We ran DFT (PBEsol) on randomly placed Zn atoms on Cu sites in Cu (space group Fm-3m) (25.0 per 100 lattice sites) and found that its density ρ is 9.00 g/cm3 and its (V − V<sub>perfect</sub>)/V<sub>perfect</sub> at equal number of lattice sites (uncertainty ≥ 0.5 pp) is 4.8 %.